Task: estimate the PET-OMat-S (machine-learned potential) result for Ba₂IrNiO₆ (Fm-3m) (under biaxial strain of +3% in the (001) plane, other dimensions fixed).
Answer: lowest optical phonon frequency at Γ (imaginary shown as negative) 61.06 cm⁻¹

Q: What does DD-PBE0 give for SnPt2S4Se2 (P3m1) (-3% uniaxial strain along [1-100])?
A: The computed lowest direct band-gap energy E_dir is 1.371 eV.

Task: estimate the r2SCAN result for Ca2N2H (C2/c).
Answer: E_form -0.72 eV atom⁻¹

Q: What does r2SCAN give for CaSiTeO₆ (P-6c2) (ε_[0001] = +3%, uniaxial)?
A: The average strain perpendicular to the loading direction is -0.312 %.